First-principles data

Calculations on silver orthovanadate (space group C2/c, No. 15) (biaxially strained by -1.5% in the (001) plane) with PET-MAD-S 1.6 (machine-learned potential) yield an E_strain of 1.080 meV per atom and a ⟨σ_∥⟩ (tension positive) of -0.760 GPa. With PET-OMat-S+D3(BJ) (machine-learned potential), we obtain for Al₂AsSb (space group R3m, No. 160) ([1-100], [0001] shear strain component = +4.5%) an E_strain of 4.445 meV per atom and a shear stress of 1.220 GPa. With PET-OMAD-S (machine-learned potential), we obtain for NiAs-type titanium(II) sulfide (biaxially strained by +2.25% in the (0001) plane) an E_strain of 8.212 meV per atom and a ⟨σ_∥⟩ (tension positive) of 3.838 GPa. Calculations on an isolated sheet of germanium diselenide (+0.8% in-plane biaxial strain) with PBEsol yield an E_strain of 1.462 meV per atom and an avg. in-plane σ_2D (tension > 0) of 0.758 N/m. Calculations on hexagonal lanthanum(III) chloride (biaxially strained by -0.8% in the (0001) plane) with PET-MAD-S 1.6 (machine-learned potential) yield an E_strain of 0.436 meV per atom and a ⟨σ_∥⟩ (tension positive) of -0.308 GPa. Calculations on FeB2 (space group Pnma) (+1% biaxial strain in the (010) plane) with PBEsol yield an E_strain of 2.991 meV per atom and a ⟨σ_∥⟩ (tension positive) of 6.811 GPa. Calculations on orthorhombic lead hafnate (space group Pbam, No. 55) (uniaxially strained by -1% along [010]) with CHGNet 0.3.0 (machine-learned potential) yield an E_strain of 0.716 meV per atom and a longitudinal stress in uniaxial tension (+) or compression (−) of -1.591 GPa. Calculations on Nb₂Se₃ (space group P2₁/m, No. 11) (biaxially strained by -0.5% in the (001) plane) with SevenNet-0 (machine-learned potential) yield an E_strain of 0.360 meV per atom and a ⟨σ_∥⟩ (tension positive) of -0.573 GPa. Calculations on NbZr₂HfO₈ (space group Pmm2, No. 25) (uniaxially strained by +1.6% along [001]) with PBE yield an E_strain of 1.855 meV per atom and a longitudinal stress in uniaxial tension (+) or compression (−) of 3.466 GPa. Calculations on MnBe₂ (space group P6₃/mmc, No. 194) (biaxially strained by +0.8% in the (0001) plane) with PET-MAD-S 1.6 (machine-learned potential) yield an E_strain of 1.267 meV per atom and a ⟨σ_∥⟩ (tension positive) of 3.117 GPa. With rigid-ion Morse (force field), we obtain for low clinoenstatite magnesium metasilicate (+1.6% biaxial strain parallel to (010), zero out-of-plane strain) an E_strain of 3.544 meV per atom and a ⟨σ_∥⟩ (tension positive) of 3.063 GPa. With MACE-MPA-0 (machine-learned potential), we obtain for an isolated sheet of MoWS₄ (uniaxially strained by +1.5% along a shortest lattice vector) an E_strain of 2.924 meV per atom and a uniaxial stress as force per unit width (positive for tension) of 2.076 N/m. Calculations on SeS2 (space group C2) (-1% biaxial strain in the (010) plane) with r2SCAN+rVV10 yield an E_strain of 1.057 meV per atom and a ⟨σ_∥⟩ (tension positive) of -0.669 GPa. Calculations on Pd₃Ni₅ (space group I4/mmm, No. 139) (biaxially strained by -1% in the (001) plane) with MEAM (force field) yield an E_strain of 1.674 meV per atom and a ⟨σ_∥⟩ (tension positive) of -2.163 GPa. With PET-OMat-S (machine-learned potential), we obtain for Ni₅Co₃B₄ (space group Amm2, No. 38) (-3% biaxial strain parallel to (001), zero out-of-plane strain) an E_strain of 31.47 meV per atom and a ⟨σ_∥⟩ (tension positive) of -21.04 GPa. Calculations on MoW₃Ge₃Si₅ (space group Cm, No. 8) (uniaxially strained by +0.8% along [001]) with CHGNet 0.3.0 (machine-learned potential) yield an E_strain of 0.310 meV per atom and a longitudinal stress in uniaxial tension (+) or compression (−) of 0.728 GPa. Calculations on HInO₂ (space group Pmn2₁, No. 31) (uniaxially strained by +3% along [001]) with PET-OMat-S (machine-learned potential) yield an E_strain of 4.232 meV per atom and a longitudinal stress in uniaxial tension (+) or compression (−) of 4.323 GPa. Calculations on zinc-blende GaAs (space group F-43m) (+3% uniaxial strain along [110], other dimensions held) with PBE+D3(BJ) yield an E_strain of 7.941 meV per atom and a longitudinal stress in uniaxial tension (+) or compression (−) of 3.607 GPa. Calculations on an isolated sheet of CuLiBr₂ (uniaxial strain of -0.5% in the sheet plane, transverse to the shortest primitive vector) with MACE-MPA-0 (machine-learned potential) yield an E_strain of 0.061 meV per atom and a uniaxial stress as force per unit width (positive for tension) of -0.086 N/m. Calculations on MoWO₆ (space group P2₁/m, No. 11) (biaxially strained by -1% in the (001) plane) with SevenNet-0 (machine-learned potential) yield an E_strain of 1.903 meV per atom and a ⟨σ_∥⟩ (tension positive) of -2.145 GPa. Calculations on Al₃PAs₂ (space group P3m1, No. 156) ([11-20], [0001] shear strain component = +3%) with GFN1-xTB (tight binding) yield an E_strain of 1.583 meV per atom and a shear stress of 0.784 GPa. Calculations on cubic barium titanium oxide (uniaxially strained by +3% along [111]) with PET-OMAD-S (machine-learned potential) yield an E_strain of 10.02 meV per atom and a longitudinal stress in uniaxial tension (+) or compression (−) of 8.400 GPa. With GFN1-xTB (tight binding), we obtain for Ga₅InN₆ (space group Cm, No. 8) (uniaxially strained by +3% along [001]) an E_strain of 5.965 meV per atom and a longitudinal stress in uniaxial tension (+) or compression (−) of 4.665 GPa. Calculations on Ga₂TeSe (space group P3m1, No. 156) (biaxially strained by +1.6% in the (0001) plane) with MACE-MPA-0+D3(BJ) (machine-learned potential) yield an E_strain of 3.488 meV per atom and a ⟨σ_∥⟩ (tension positive) of 1.275 GPa.